Computed values

HfPdAu2 (space group Pmmn), (0 0 1)-oriented surface, 10.0 Å thick layer
functional: MS0
E_vac − EF: 4.6 eV

TaRuCoZn (space group F-43m), (1 1 0)-oriented surface, 4.2 Å thick layer
functional: r2SCAN
E_vac − EF: 4.7 eV

Cr8Rh (space group I4/mmm), (1 0 1)-oriented surface, 5.4 Å thick layer
functional: HSE06
E_vac − EF: 4.0 eV

TiVWMn (space group F-43m), (1 1 0)-oriented surface, 10.6 Å thick layer
functional: HSE06
E_vac − EF: 4.7 eV